| Crystal | Symmetry | System | Functional | Remark | Result |
|---|---|---|---|---|---|
| MgO in the rock-salt structure | - | (111) film at -2% biaxial strain, space group R-3m, pseudocubic axes a ≤ b ≤ c, single domain at 0 K and fixed strain | DFT-LDA | not checked against measurements; r2SCAN+rVV10 misses the rise in permittivity seen in real (Be,Mg)O films | permittivity between fields of ±1 MV/cm (normal to the film) 8.66; polarization induced by 1 MV/cm (normal to the film) 0.68 μC/cm²; energy density stored at 1 MV/cm (normal to the film) 0.34 J/cm³ |
| hydroxylated monoclinic ZrO2(-111) with 4.5 bridging OH nm⁻² | - | reaction O-H* + MoO2Cl2 → O-MoOCl2(OH)*, 1.33 nm² cell, gas at 10 Pa | transition-state theory on HSE06-D3(BJ)//r²SCAN+rVV10 | r2SCAN+rVV10 missed its lab check on sticking probabilities; includes a rearrangement of the surface; the product can fall back, so it assumes a further step that takes 1 s; with estimated vibrations | log10 of the net rate per site in s⁻¹, ignoring competing reactions (150 °C) -1.9; log10 of the net rate per site in s⁻¹, ignoring competing reactions (250 °C) -1.0; log10 of the net rate per site in s⁻¹, ignoring competing reactions (350 °C) -1.0; log10 of the net rate per site in s⁻¹, ignoring competing reactions (450 °C) -1.0 |
| wurtzite AlN with Zn on 8.33% of the cation sites and Hf on 8.33% of the cation sites | - | (0001) film at +1% biaxial strain, one quasi-random Al40Zn4Hf4N48 cell | r²SCAN+rVV10 | - | volume per cation site 21.94 Å³; c/a ratio 1.556; mean internal parameter u 0.3887; mean in-plane stress (positive if tensile) 4.1 GPa |
| gas-phase dissociation SiCl2(C2H4)⁻ (rearranged) → SiCl(C2H4) + Cl⁻ | - | - | ωB97M-V//ωB97X-D3(BJ) | not checked against measurements | dissociation energy at 0 K 1.62 eV |
| Cl–Te pair (neutral atoms, isolated) | - | lowest electronic state found, relative to the separate atoms | scalar-relativistic LDA | not checked against measurements | interaction energy (0.6 Å apart) 938.0 eV; interaction energy (0.7 Å apart) 559.7 eV; interaction energy (0.8 Å apart) 347.5 eV; interaction energy (0.9 Å apart) 226.2 eV; interaction energy (1 Å apart) 151.3 eV; interaction energy (1.1 Å apart) 102.2 eV |
| YRh2B2C | #139 | r2SCAN structure | PBEsol + Boltzmann transport with a constant mean free path | the same calculation in r2SCAN missed its lab check | apparent carrier density from the size of the mean Hall coefficient at 295 K 2.33 ×10²² cm⁻³; Hall mobility at 295 K per nm of mean free path 2.06 cm²/(V s) |
| a single Mo adatom on Ti(0001) under 1.5% of biaxial compression | - | - | GGA-PBEsol | the same calculation in r2SCAN+rVV10 missed its lab check on metal adatoms; the program warned about an electronic state; functionals disagree on its spin | adsorption energy from the free atom (negative if bound) -5.677 eV |
| gas-phase reaction Hf(N(CH3)2)4 + cyclo[NHSiH2NHSiH2] → Hf(cyclo[NSiH2NHSiH2])(N(CH3)2)3 + HN(CH3)2 | - | second reactant: a molecular model of a silazane ring of two Si; surface modeled: silicon nitride | PBE0-D3(BJ)//ωB97X-D3(BJ) | not checked against measurements; a structure keeps a stray imaginary mode | reaction enthalpy at 298 K -34.3 kJ/mol |
| PdH | Fm-3m | r2SCAN structure | GGA-PBEsol | the lattice has imaginary phonons at 295 K in one or more functionals | ballistic conductance per area (across the (001) plane) 0.852 ×10¹⁵ S/m²; ballistic conductance per area (across the (110) plane) 0.851 ×10¹⁵ S/m²; ballistic conductance per area (across the (111) plane) 0.824 ×10¹⁵ S/m² |
| C–Sn pair (neutral atoms, isolated) | - | lowest electronic state found, relative to the separate atoms | scalar-relativistic ωB97M-V | not checked against measurements | interaction energy (0.45 Å apart) 863.2 eV; interaction energy (0.5 Å apart) 644.2 eV; interaction energy (0.6 Å apart) 362.4 eV; interaction energy (0.7 Å apart) 209.9 eV; interaction energy (0.8 Å apart) 126.2 eV; interaction energy (0.9 Å apart) 78.17 eV |
| Cu–Lu pair (neutral atoms, isolated) | - | lowest electronic state found, relative to the separate atoms | scalar-relativistic ωB97M-V | not checked against measurements | interaction energy (0.35 Å apart) 7358.9 eV; interaction energy (0.4 Å apart) 4941.9 eV; interaction energy (0.45 Å apart) 3432.1 eV; interaction energy (0.5 Å apart) 2452.1 eV; interaction energy (0.6 Å apart) 1313.9 eV; interaction energy (0.7 Å apart) 712.9 eV |
| wurtzite AlN doped with 41.7% Sc on the cation sites | - | (0001) film at -1% biaxial strain, one quasi-random Al28Sc20N48 cell | r²SCAN+rVV10 | the same calculation in HSE06 missed its lab check | calculated band gap (counting any defect levels) 3.7 eV |
| Ru(0001) with a quarter monolayer of atomic oxygen adsorbed at hcp hollows in a (2×2) arrangement | - | surface Ru atom (bonded to O and 9 Ru, and to 2 C of the adsorbate; 0.9 Å below the adsorbate-free surface's top heavy atom; one of 3 alike) beside intact adsorbed benzene, coverage 0.99 per nm² | PBEsol ΔSCF on r²SCAN+rVV10 geometries | its lab check passed, but had no case like this | core-level Ru 3d5/2 binding energy (from the Fermi level, calibrated to one measured line) 280.08 eV; core-level Ru 3d5/2 binding-energy shift (relative to the substrate's own line) 0.09 eV |
| diamond cubic Si | - | tin-vacancy complex (SnSi–VSi), in its lowest form at each charge | HSE06 hybrid DFT | - | change in formation energy at a hydrostatic volume change of -1.5% (charge +1, Fermi level at the valence band top) -100 meV; change in formation energy at a hydrostatic volume change of +1.5% (charge +1, Fermi level at the valence band top) 85 meV; change in formation energy at -2% biaxial strain in the (001) plane in the most favourable orientation (charge +1, Fermi level at the valence band top) -184 meV; change in formation energy at +2% biaxial strain in the (001) plane in the most favourable orientation (charge +1, Fermi level at the valence band top) 231 meV; change in formation energy at -1% strain under uniaxial stress along [110] in the most favourable orientation (charge +1, Fermi level at the valence band top) -33 meV; change in formation energy at +1% strain under uniaxial stress along [110] in the most favourable orientation (charge +1, Fermi level at the valence band top) -12 meV |
| an isolated pair of neutral F and Y atoms | - | lowest electronic state found, head-on collision, by centre-of-mass energy | scalar-relativistic Hartree-Fock | not checked against measurements | distance of closest approach (at 1 eV) 1.453 Å; distance of closest approach (at 3 eV) 1.403 Å; distance of closest approach (at 10 eV) 1.281 Å; distance of closest approach (at 30 eV) 1.097 Å; distance of closest approach (at 100 eV) 0.864 Å; distance of closest approach (at 300 eV) 0.664 Å |
| substrate-free ultrathin film of anatase-type TiO2 (parent space group I41/amd, (101) orientation, 4 cation layers) | - | 2×1 cell, with 5 H2O taken up on each face per 39 Å² cell | r²SCAN+rVV10 | not checked against measurements; rough | energy of a triplet state above the singlet 3.1 eV |
| lone Pt atom on free-standing graphene with a V3 trivacancy | - | - | r²SCAN+rVV10 | this method missed its lab check | binding energy (at its deepest site, against the free atom, positive if bound) 8.74 eV; energy relative to bulk Pt (at its deepest site) -2.63 eV; energy relative to an adatom on the pristine sheet (at its deepest site) -6.99 eV |
| N–Ba pair (neutral atoms, isolated) | - | lowest electronic state found | scalar-relativistic r²SCAN | - | highest occupied orbital energy (0.5 Å apart) -2.95 eV; highest occupied orbital energy (0.6 Å apart) -3.29 eV; highest occupied orbital energy (0.7 Å apart) -2.88 eV; highest occupied orbital energy (0.8 Å apart) -2.58 eV; highest occupied orbital energy (0.9 Å apart) -2.45 eV; highest occupied orbital energy (1 Å apart) -2.40 eV |
| β-Ga2O3 (C2/m) with F on 5.56% of the O sites (3.2×10²¹ cm⁻³) | - | periodic array of neutral dopants, site beside 3 Ga (1 of them tetrahedral), at the undoped r2SCAN lattice, site symmetry m, no spin-orbit coupling | TASK on r²SCAN geometries | the same calculation in HSE06 missed its lab check; another form is close in energy, and other methods may prefer it | optical effective mass along a (undoped host with as many electrons in rigid bands) 0.648 m_e; optical effective mass along b (undoped host with as many electrons in rigid bands) 0.576 m_e; optical effective mass normal to a and b (undoped host with as many electrons in rigid bands) 0.571 m_e |
| Si-Si bond oxidation in an aqueous medium with HO2⁻ as the oxidant (silicon represented by a Si(SiH3)2(OH)-SiH3 cluster) | - | 1 further explicit water, etchant at 1 mol/L, multistep oxidation | PBE0-D3(BJ)/SMD//B3LYP-D4 | this method missed its lab check; with so few waters the separated reactants lie too high, so the etchant seems too reactive | Gibbs energy of the reactant complex relative to the separated reactants (25 °C) -16.4 kJ/mol; Gibbs energy of the first transition state relative to the separated reactants (Si-O forms, 25 °C) 17.5 kJ/mol; Gibbs energy of the intermediate relative to the separated reactants (adduct, 25 °C) 0.8 kJ/mol; Gibbs energy of the product complex relative to the separated reactants (25 °C) -515.1 kJ/mol |
| pristine copper (111) substrate | - | I atom (bonded to 3 Cu of the surface; one of 4 alike) of reacted GeI4 (split into GeI (on Cu) and 3 × I (on Cu)), coverage 1.14 per nm² | PBEsol ΔSCF on r²SCAN+rVV10 geometries | not checked against measurements; other products may be lower | core-level I 3d5/2 binding-energy shift (relative to I bonded to Ge in gaseous GeI4, after adding the adsorbate-free surface's work function) -2.11 eV |
| the gas-phase reaction Si(NMe2)3(acac) → Si(NMe2)3 + acac | - | acac: acetylacetonato | a collision-limit estimate on CCSD(T)//PBE0-D3(BJ) | not checked against measurements | log10 of an upper bound on the high-pressure rate constant in s⁻¹ (200 °C) -26.0; log10 of an upper bound on the high-pressure rate constant in s⁻¹ (300 °C) -17.7; log10 of an upper bound on the high-pressure rate constant in s⁻¹ (400 °C) -12.0 |
| Ca+Hf co-substituted rocksalt GaN (cation-site fractions: 4.17% Ca, 4.17% Hf) | - | stress-free, one quasi-random Ga44Ca2Hf2N48 cell | r2SCAN meta-GGA | not checked against measurements | lattice constant a 4.269 Å |
| a-InGaZnO (In:Ga:Zn = 4:2:3) | - | O atom (bonded to 1 In, 1 Ga and 2 Zn; 3.84 Å from the defect) at interstitial H (charge -1; as a hydroxyl; nearest metals Zn at 2.4 Å, Ga at 2.5 Å, Zn at 3.0 Å, In at 3.2 Å and Ga at 3.3 Å) | HSE06 on r²SCAN geometries | such values missed their lab check; a learned potential made the glass; it may ionize in a larger cell; metals trap two of the electrons, and in HSE06 such forms are almost never as stable as charge +1; includes a lasting rearrangement of the glass | quadrupole coupling C_Q of ¹⁷O 1.84 MHz |